DFT results

| Crystal | Case | Theory | HOMO energy at 0.25 Å [eV] | HOMO energy at 0.3 Å [eV] | HOMO energy at 0.35 Å [eV] | HOMO energy at 0.4 Å [eV] | HOMO energy at 0.45 Å [eV] | HOMO energy at 0.5 Å [eV] |
|---|---|---|---|---|---|---|---|---|
| free pair of neutral sodium and osmium atoms | lowest electronic state found | scalar-relativistic r²SCAN | -6.45 | -5.61 | -5.76 | -5.86 | -5.75 | -5.48 |